Calculated properties

r²SCAN run on monoclinic SrBa5SO5 (#8) (remark: doubtful) finished: hole effective mass mh* harmonically averaged over directions = 1.298 m0
HSE06 run on Hf2InC (R3m), (11-20) surface, 6.6 Å film finished: calculated band gap Eg = 0.00 eV; vs experimental value: bulk Hf2InC (211 MAX phase, P63/mmc): band gap = 0 eV (a metal, no gap)
HSE06 run on TiNi3Zn2 (P-3m1) (remark: doubtful: it includes the strain energy of another functional's geometry) finished: formation energy = -0.32 eV per atom
MS1 run on Rh2NiGa3 (P4/mmm) finished: density of states within about 0.4 eV of the Fermi energy = 0.430 states/eV per atom
optB88-vdW run on monoclinic MoTa4SSe9 (#8), substitutional bismuth on the selenium site (site 9 of 9), 1 out of 27 finished: density of states within about 0.4 eV of the Fermi energy = 0.662 states/eV per atom
HISS run on Lu2O3 (R-3c), (0001) surface, 4.9 Å film finished: calculated smallest direct gap = 4.180 eV; vs experimental value: bulk Lu2O3 (Ia-3): band gap = 5.5 eV
PBEsol run on Cd2Zn3S2Te3 (R3m), neutral S vacancy (next to 1 Cd and 3 Zn), 30-atom cell finished: calculated largest spacing between adjacent energy levels near the Fermi level = 0.958 eV, calculated occupied-unoccupied gap = 0.958 eV
SCAN+rVV10 run on Sc4CP2 (Pbam), (100) surface, 12.9 Å film finished: work function = 3.76 eV